tetragonal calcium iron germanide CaFeGe (P4/nmm) | r2SCAN | cell volume per atom 20.1 Å³/atom
tetragonal Ti2SiN4 (P-42m) | r2SCAN | cell volume per atom 12.2 Å³/atom